Computed values

Task: estimate the r²SCAN result for ordered Hf0.5Ti1.5N [P-3m1].
Answer: resistivity times mean free path along worst axis 16.7 ×10⁻¹⁶ Ω m²

Task: estimate the r²SCAN result for Hf1 Ru5 Ta4 [P4/mmm].
Answer: resistivity times mean free path along worst axis 15.6 ×10⁻¹⁶ Ω m² and spin polarisation of current -2 %

Task: estimate the r2SCAN+rVV10 result for As3 Eu3 O1 Ta1 [Pnma].
Answer: resistivity times mean free path along worst axis 564 ×10⁻¹⁶ Ω m² and spin polarisation of current 100 %

Task: estimate the r²SCAN result for MoPt9Zn2 [P4/mmm].
Answer: resistivity times mean free path along worst axis 24.9 ×10⁻¹⁶ Ω m² and spin polarisation of current 5 %

Task: estimate the r2SCAN+rVV10 result for Pd5Te8Se2 [Cm].
Answer: resistivity times mean free path along worst axis 19.8 ×10⁻¹⁶ Ω m²

Q: What does r²SCAN give for Au1 Cu2 In1 [Pmmn]?
A: The resistivity times mean free path along worst axis is 9.89 ×10⁻¹⁶ Ω m².

Task: estimate the r²SCAN result for Al1 Ga2 Ti5 [I4/mmm].
Answer: resistivity times mean free path along worst axis 25.5 ×10⁻¹⁶ Ω m²

Task: estimate the r²SCAN result for N2 Ti1 V1 [P4/mmm].
Answer: resistivity times mean free path along worst axis 67.0 ×10⁻¹⁶ Ω m²

Task: estimate the r²SCAN result for Co3 Mo2 Rh3 [Amm2].
Answer: resistivity times mean free path along worst axis 26.3 ×10⁻¹⁶ Ω m²

Q: What does r2SCAN+rVV10 give for Hf1 La3 Sb5 [P63/mcm]?
A: The resistivity times mean free path along worst axis is 79.6 ×10⁻¹⁶ Ω m².

Task: estimate the r²SCAN result for B2 Ir5 Mg2 W1 [P4/mbm].
Answer: resistivity times mean free path along worst axis 45.5 ×10⁻¹⁶ Ω m²

Q: What does r²SCAN give for Ti4MnIr5 [P4/mmm]?
A: The resistivity times mean free path along worst axis is 45.9 ×10⁻¹⁶ Ω m² and the spin polarisation of current is 8 %.

Task: estimate the r²SCAN result for In2 Pd1 Rh2 Sc5 [P4/mbm].
Answer: resistivity times mean free path along worst axis 25.6 ×10⁻¹⁶ Ω m²

Task: estimate the r²SCAN result for ordered BaGa1.5Al0.5 [Fmmm].
Answer: resistivity times mean free path along worst axis 76.6 ×10⁻¹⁶ Ω m²

Q: What does r²SCAN give for Ir3 Ni2 Rh1 [C2/c]?
A: The resistivity times mean free path along worst axis is 13.6 ×10⁻¹⁶ Ω m² and the spin polarisation of current is -15 %.

Task: estimate the r²SCAN result for Ag1 Ge1 Sr1 Zn2 [Imm2].
Answer: resistivity times mean free path along worst axis 17.7 ×10⁻¹⁶ Ω m²

Q: What does r²SCAN give for Ga1 Mg4 Rh1 [I4/mcm]?
A: The resistivity times mean free path along worst axis is 15.9 ×10⁻¹⁶ Ω m².

Q: What does r²SCAN give for Cu2 Gd1 Li1 P2 [P-3m1]?
A: The resistivity times mean free path along worst axis is 113 ×10⁻¹⁶ Ω m² and the spin polarisation of current is 89 %.

Q: What does r²SCAN give for Cu6 Sn1 Zn1 [P-6m2]?
A: The resistivity times mean free path along worst axis is 10.0 ×10⁻¹⁶ Ω m².

Task: estimate the r²SCAN result for Ca1 La3 Ni14 [R3m].
Answer: resistivity times mean free path along worst axis 29.2 ×10⁻¹⁶ Ω m² and spin polarisation of current 15 %

Q: What does r²SCAN give for Co1 Ir1 [P2/m]?
A: The resistivity times mean free path along worst axis is 23.2 ×10⁻¹⁶ Ω m².

Task: estimate the r²SCAN result for Mg2 Pt9 Zr1 [P4/mmm].
Answer: resistivity times mean free path along worst axis 16.7 ×10⁻¹⁶ Ω m²

Q: What does r²SCAN give for Cr1 Fe3 Mo2 [R-3m]?
A: The resistivity times mean free path along worst axis is 21.2 ×10⁻¹⁶ Ω m².

Task: estimate the r²SCAN result for Co3Ni [Pmmn].
Answer: resistivity times mean free path along worst axis 10.1 ×10⁻¹⁶ Ω m² and spin polarisation of current 72 %

Q: What does r²SCAN give for La2 S3 Y1 [P-3m1]?
A: The resistivity times mean free path along worst axis is 13.4 ×10⁻¹⁶ Ω m².

Task: estimate the r²SCAN result for Ti2 Y1 [Cmcm].
Answer: resistivity times mean free path along worst axis 48.2 ×10⁻¹⁶ Ω m²

Task: estimate the r²SCAN result for As2 Bi2 Sc5 [Cmce].
Answer: resistivity times mean free path along worst axis 46.7 ×10⁻¹⁶ Ω m² and spin polarisation of current 36 %

Q: What does r²SCAN give for C3 Ti4 [R-3m]?
A: The resistivity times mean free path along worst axis is 28.8 ×10⁻¹⁶ Ω m².

Task: estimate the r²SCAN result for Ag1 Ca2 Ge3 [Fmmm].
Answer: resistivity times mean free path along worst axis 101 ×10⁻¹⁶ Ω m²

Q: What does r²SCAN give for Sc1 Sn2 Zn2 [Cmcm]?
A: The resistivity times mean free path along worst axis is 28.7 ×10⁻¹⁶ Ω m².

Task: estimate the r²SCAN result for Ni9Zn2Sn [P4/mmm].
Answer: resistivity times mean free path along worst axis 18.2 ×10⁻¹⁶ Ω m² and spin polarisation of current 31 %

Q: What does r²SCAN give for Al3 Pd2 Sr2 [C2/m]?
A: The resistivity times mean free path along worst axis is 28.5 ×10⁻¹⁶ Ω m².